Computed values

BaMo3Te3 (P63/m) was studied in r²SCAN+rVV10, where its computed band gap equals 0.0 eV.
Within DD-r²SCANH, TbAgSe2 (P2_12_12_1) (remark: 4f levels left out) is found to have a computed band gap of 2.2 eV.
rock-salt potassium chloride was studied in PBEsol, where its change of the gap with temperature near 300 K at a fixed lattice equals -1.498 meV/K, its electronic permittivity in PBEsol equals 2.4, its static permittivity in PBEsol equals 5.2 and its mean energy of the polar phonons in PBEsol equals 26 meV. Measurements on it find an electronic permittivity of 2.1 (NaCl type, infrared reflectivity oscillator fit) and a static permittivity of 4.64.
LiAcSb2Se (P4/nmm) (wavelength: 1064, thickness: 10) was studied in PBEsol, for the best-conducting or the mean polarisation (remark: above a zero of ε1 at 2.71 eV that is too damped to count), where its energy of the lowest plasmon for the best-conducting or the mean polarisation equals 13.11 eV.